Computed values

According to PBEsol, the (201) facet of PtBiSb (P2<sub>1</sub>3) has a work function of 4.4 eV.

According to r2SCAN, the (11-20) facet of Mg<sub>4</sub>NiRh<sub>3</sub> (R-3m) (spin-restricted) has a work function of 4.2 eV.

According to r2SCAN, the (100) facet of TaFeSi<sub>2</sub> (Immm) has a work function of 4.2 eV.

At the LDA level, a (11-22) slab of B2LaNi8Sr (P6/mmm) (spin-restricted) shows a work function of 3.9 eV.

At the r2SCAN level, the (001) facet of Zr<sub>7</sub>Pd<sub>3</sub> (P4/mmm) shows a work function of 4.3 eV.

At the r2SCAN level, the (11-20) facet of PtAs (P6<sub>3</sub>/mmc) shows a work function of 5.0 eV.

At the r2SCAN level, the (100) facet of Mn<sub>2</sub>Fe<sub>21</sub>B<sub>6</sub> (Fm-3m) shows a work function of 4.2 eV.

At the r2SCAN+rVV10 level, the (112) facet of Tl<sub>2</sub>Cu<sub>2</sub>SnTe<sub>4</sub> (Ibam) shows a work function of 4.7 eV.

At the r2SCAN+rVV10 level, the (201) surface of MnNbSe5 (P21/m) shows a work function of 4.9 eV.

According to r2SCAN, the (01-1) facet of Cu<sub>5</sub>Au<sub>4</sub>Al (P-1) has a work function of 4.7 eV.

According to PBEsol, the (001) facet of Ac<sub>3</sub>P<sub>2</sub>S (Immm) has a work function of 2.3 eV.

According to r2SCAN, the (100) facet of Ti<sub>4</sub>MoIr<sub>3</sub> (I4/mmm) has a work function of 4.6 eV.

According to r2SCAN, the (20-1) surface of Zr2BeSi (P21/m) has a work function of 3.5 eV.

According to RPBE, the (114) facet of Mn<sub>3</sub>Co<sub>4</sub>Ge (I4/mmm) has a work function of 4.4 eV.

According to r2SCAN, the (103) surface of CaMnFeGe2 (P4/nmm) has a work function of 4.1 eV.

According to r2SCAN+rVV10, the (10-14) facet of Pd<sub>15</sub>P<sub>2</sub> (R-3) has a work function of 5.0 eV.

At the r2SCAN level, the (110) facet of Ti<sub>2</sub>Rh<sub>6</sub>B (Fm-3m) shows a work function of 4.3 eV.

At the r2SCAN level, the (0001) facet of NiNb<sub>3</sub>S<sub>6</sub> (P6<sub>3</sub>22) shows a work function of 5.0 eV.

At the r2SCAN level, the (111) surface of UPt (Cmcm) shows a work function of 3.3 eV.

According to r2SCAN, the (10-12) facet of Zr<sub>5</sub>Pb<sub>3</sub>Te (P6<sub>3</sub>/mcm) has a work function of 3.6 eV.

At the r2SCAN level, the (312) facet of Al<sub>7</sub>ZrTi<sub>8</sub>N<sub>16</sub> (P-1) shows a work function of 2.6 eV.

At the r2SCAN level, the (101) surface of NiBeP (Pnma) (no spin) shows a work function of 4.8 eV.

At the r2SCAN level, the (110) facet of B2 SmRh shows a work function of 3.4 eV.

At the r2SCAN level, the (110) facet of ScMn<sub>2</sub> (Cmcm) shows a work function of 3.7 eV.

According to r2SCAN, the (100) surface of PtTe5 (P2/m) has a work function of 5.0 eV.

At the r2SCAN level, the (010) surface of Hf2ZnN (Cmcm) shows a work function of 4.7 eV.

According to r2SCAN, the (111) surface of LaNi3PdGa (P2/m) (no spin) has a work function of 3.8 eV.

According to r2SCAN, the (30-32) facet of ζ′-Ag<sub>2</sub>Ga has a work function of 4.3 eV.

At the RPBE level, the (12-1) facet of Pd<sub>5</sub>B (P2<sub>1</sub>/c) shows a work function of 4.5 eV.

At the r2SCAN level, the (211) facet of L12 GdAl<sub>3</sub> shows a work function of 3.7 eV.

At the PBEsol level, the (001) facet of Nb<sub>2</sub>Se (C2/m) shows a work function of 3.6 eV.

At the r2SCAN level, the (107) surface of Nb2W3Mo4 (I4/mmm) shows a work function of 4.4 eV.